Calculated properties

With PBE0-D3(BJ)/SMD//B3LYP-D4, we obtain for the aqueous oxidation of the Si-Si bond of SiH2(OH)-SiH2PH2 (a cluster model of phosphorus-doped silicon) by peracetic acid (3 further explicit waters, etchant at 1 mol/L, multistep oxidation) (remark: this method missed its lab check) a Gibbs free energy of activation ΔG‡ at 25 °C for the greatest climb from the reactants or any previously reached minimum of 73.8 kJ/mol and a log10 of the pseudo-first-order Eyring rate constant per bond in s⁻¹ at 25 °C and 1 mol/L etchant of -0.1.
With r²SCAN, we obtain for an O atom (bonded to 2 Ga and 1 Zn; 2.85 Å from the defect) at an O vacancy holding two H (charge 0; as two H on metals; the missing O was bonded to 3 Ga; nearest metals Ga at 1.8 Å, Ga at 2.0 Å, Ga at 2.4 Å, Ga at 2.8 Å and Zn at 3.2 Å) in amorphous In-Ga-Zn oxide (In:Ga:Zn = 1:4:1) (remark: such values missed their lab check; a learned potential made the glass) a C_Q (e²qQ/h) of ¹⁷O of 5.07 MHz and a quadrupolar asymmetry parameter η_Q of 0.42.
With r2SCAN with semicore states, we obtain for an In atom (bonded to 6 O at 2.11 to 2.32 Å) in amorphous In-Ga-Zn oxide (In:Ga:Zn = 4:1:1) (defect-free, quenched sample 3) (remark: such values missed their lab check, which had only other elements; a learned potential made the glass) a ¹¹⁵In quadrupolar coupling constant C_Q of -237 MHz.
With r2SCAN ΔSCF on r2SCAN+rVV10 geometries, we obtain for a surface Ti atom (bonded to 5 O, and to N of the adsorbate; 1.5 Å below the adsorbate-free surface's top heavy atom) beside the adsorbed product of the step O-H* + O-Ti(NMe2)3* → (O)2Ti(NMe2)2* + HNMe2 (earlier: Ti(NMe2)4 binds at O-H and loses NMe2 as HNMe2) on hydroxylated anatase TiO2(001) at a terminal OH coverage of 4.7 nm⁻² (coverage 0.78 per nm²) (remark: its lab check passed, but had no case like this; the real surface's full reconstruction is left out; the product may have lower forms; less sure for a transition metal in a compound) a ΔBE_initial(Ti 2p3/2) vs. substrate peak of -0.37 eV.
Calculations on the bond scission of adsorbed CH3CH2CHC that gives CH2CH2CHC* and H* on ruthenium (0001) with optB88-vdW//rev-vdW-DF2 (remark: the same calculation in rev-vdW-DF2 missed its lab check) yield an activation energy (E_a) relative to the adsorbed reactant state of 0.75 eV.
With rev-vdW-DF2, we obtain for SiHCl2 adsorbed on Si-terminated t-WSi2(112) (remark: some starts fell apart, so it may be short-lived) a minimum Si-Si bond length between adsorbate and surface of 2.34 Å, a Cl-Si bond length of the adsorbed species of 2.08 Å and a Si-H bond length of the adsorbed species of 1.49 Å.
Calculations on the (110) surface of RuAl in Pm-3m (unreconstructed) with r2SCAN+rVV10 on rescaled PBEsol geometries (remark: not checked against measurements) yield an electron work function of 4.8 eV.
Calculations on the reaction Hf(NMe2)4 → HfC8H24N4(H)* (in which the surface's O-H bond parts, with what it took from the surface in brackets; Hf(NMe2)4 = tetrakis(dimethylamido)hafnium) at a full inhibitor layer of chlorotrimethylsilane (bound by SiMe3Cl + H* → SiC3H9* + HCl; 2.5 per nm²) on amorphous HfO2 with 6.7 OH per nm² (1.19 nm² cell) with r2SCAN+rVV10 (remark: not checked against measurements; one patch of a glass that a learned potential made) yield a TS energy relative to separated reactants of -0.47 eV, an E_a from the adsorbed state of 0.44 eV and a ΔE_TS = E_TS(with inhibitor) − E_TS(without inhibitor), best site on each surface of 1.99 eV.
With CCSD(T)//ωB97X-D3(BJ), we obtain for the gas-phase dissociative electron attachment e⁻ + BMe2(O2CH) → BMe(O2CH)⁻ + CH3 (remark: not checked against measurements) an E_th (thermochemical, 0 K) of 2.69 eV.
Calculations on the post-reaction complex of the ligand exchange NbBr5 + AlH(CH3)2 → NbHBr4 + Al(CH3)2Br in the gas phase (singlet) with ωB97X-D3(BJ) yield a ΔS(298 K, 1 bar) relative to separated reactants of -162.6 J/(mol K), a r_Br–Al (extra reactant–reactant bond) of 2.45 Å, a bond order (Mayer) of the additional Br···Al bonding interaction between the reactants of 0.57 and a sum of Hirshfeld charges on the atoms of the first reactant of 0.06 e.
Calculations on gaseous MoCp(CO)3 (name: tricarbonyl(cyclopentadienyl)molybdenum) with B2GP-PLYP-D3(BJ)//ωB97X-D3(BJ) (remark: this method's mean absolute error is over its lab check's limit) yield an adiabatic ionisation energy of 7.34 eV.
Calculations on NO on defective single-layer MoS2 (unsupported), with 1 in 16 S sites of the top S layer vacant (coverage 0.72 per nm², intact) with r2SCAN+rVV10 (remark: not checked against measurements) yield an adsorption energy (negative if bound) of -2.69 eV.
Calculations on a Cl atom (in AlCl2; bonded to Al; accepting an H bond from O; one of 2 alike) of the adsorbed product of the step O-H* + AlCl3 → O-AlCl2* + HCl on α-Al2O3 (0001) (hydroxylated, bridging OH: 15.3 nm⁻²) (coverage 0.73 per nm²) with r2SCAN ΔSCF on r2SCAN+rVV10 geometries (remark: its lab check passed, but had no case like this; the product may have lower forms) yield a Cl 2p3/2 core-level binding energy (CLBE, from the surface's pre-adsorption vacuum level, aligned to one measured peak) of 202.37 eV.
Calculations on Ga on Pb's site in tetragonal PbTiO3 in P4mm with HSE06 yield a nearest-neighbour Ga–O distance, charge state +1 of 1.87 Å, a magnitude of the Ga displacement from its lattice site for defect charge +1 of 1.18 Å, a nearest-neighbour Ga–O distance, charge state -1 of 2.37 Å and a magnitude of the Ga displacement from its lattice site for defect charge -1 of 0.15 Å.
Calculations on gaseous Ni(OH)(acac)⁻ (doublet, anion of: (acetylacetonato)(hydroxo)nickel) with ωB97X-D3(BJ) yield a zero-point vibrational energy of 3.382 eV.
Calculations on the mean line of the regular O atoms inside the amorphous SiO2 in a stack of SiO2 on Si(001) under 1.5% biaxial compression with PBEsol on HSE06 geometries (remark: one small model of the interface) yield a standard deviation of the initial-state O 1s core-level shift across atoms of 0.15 eV.
Calculations on the surface reaction MoF* + H* = Mo* + HF* on the (321) facet of Mo with r2SCAN+rVV10//rev-vdW-DF2 (remark: this method puts whole depositions too far uphill) yield a ΔE_rxn (species adsorbed separately) of 2.06 eV.
Calculations on cation–anion codoped Pca2₁ ZrO2 (Ga on 12.5% of cation sites, F on 6.25% of anion sites) (stress-free, one quasi-random Zr28Ga4O60F4 cell) with HSE06 (remark: not checked against measurements) yield a mean high-frequency relative permittivity of 4.45.
With transition-state theory on r2SCAN-D4//PBE0-D3(BJ), we obtain for the gas-phase reaction RuCp(dmpd) + NH3 → RuCp(NH2) + Hdmpd (dmpd: 2,4-dimethylpentadienyl) (remark: not checked against measurements; the saddle lies below the separated products; the barrier from the reactants' complex may be much higher) a log10 of the pseudo-first-order rate constant in s⁻¹ at 100 Pa of co-reactant and 200 °C of -13.2, a log10 of the pseudo-first-order rate constant in s⁻¹ at 100 Pa of co-reactant and 300 °C of -9.1 and a log10 of the pseudo-first-order rate constant in s⁻¹ at 100 Pa of co-reactant and 400 °C of -6.3.
With r2SCAN+rVV10, we obtain for Co:ZrO2 in the antipolar Pbca phase, 3.12 cation% Co, with compensating V_O on 1.56% of O sites (stress-free, one quasi-random Zr31CoO63 cell) (remark: not checked against measurements) a min(a_pc, b_pc, c_pc) of 5.029 Å, an intermediate pseudo-cubic cell parameter of 5.093 Å and a longest pseudocubic lattice parameter of 5.253 Å.
With r²SCAN, we obtain for interstitial oxygen in amorphous indium gallium zinc oxide (In:Ga:Zn = 10:1:1) (charge -1, with O bonded to Zn at 2.05 Å, In at 2.19 Å, In at 2.29 Å) (remark: a learned potential made the glass; a lower form of another sort isn't counted) a Bader effective charge of that O of -0.95 e.
Calculations on the gas-phase reaction Ca(OiPr)2 → CaH(OiPr) + Me2CO with transition-state theory on ωB97M-V (remark: not checked against measurements; the saddle lies below the separated products) yield a log10 k_uni (s⁻¹) in the high-pressure limit at 200 °C of -3.2, a log10 k_uni (s⁻¹) in the high-pressure limit at 300 °C of 0.7 and a log10 k_uni (s⁻¹) in the high-pressure limit at 400 °C of 3.5.
With rev-vdW-DF2, we obtain for NiSi(111) slab with Ni/Si termination and an adsorbed layer of Ni atoms (1.16 nm² cell) (remark: not checked against measurements; lies above a mixture of thinner and denser layers in rev-vdW-DF2; may be far too high, as forms that rebuild the surface were set aside) an average formation energy per adsorbate with respect to solid Ni, 10.4 adsorbates/nm² of -0.12 eV.
Calculations on an In atom (bonded to 5 O; 3.06 Å from the defect) at an O vacancy holding two H (charge 0; as two H on metals; the missing O was bonded to 1 In and 2 Ga; nearest metals Ga at 1.8 Å, In at 2.2 Å, Ga at 2.5 Å, Ga at 2.9 Å and Ga at 3.5 Å) in In-Ga-O in the amorphous phase (In:Ga at. ratio 3:1) with LAK on r2SCAN geometries (remark: such values missed their lab check, which had only other elements; a learned potential made the glass) yield a ¹¹⁵In quadrupolar coupling constant C_Q of 233 MHz.